With DFT (r2SCAN), we obtain for triclinic Lu₄O₅ (lutetium oxide) (#2) a computed min. direct gap of 0.21 eV.
With DFT (r2SCAN), we obtain for rhombohedral GdBiO₃ (gadolinium bismuth oxide) (#148) a spin-spiral stabilization energy relative to the most stable collinear configuration of 0.0 meV per magnetic atom, a deviation from collinearity of the nearest mutually rotated spins in the spin spiral of 0.00 ° and a spin-spiral rotation angle per unit length of 0 ° per nm.